Cd4SnS5(1 1 0) slab in I4/mmm, film thickness 10.9 Å
functional: hybrid DFT (HSE06)
remark: doubtful: it includes the strain energy of another functional's geometry
surface energy γ: 0.20 J/m^2

Sr2CuO3 in Immm, Cd substituting for Sr, 1 in 10
functional: vdW-DF3-opt1
remark: doubtful: it includes the strain energy of another functional's geometry
substitution energy E_sub: 4.36 eV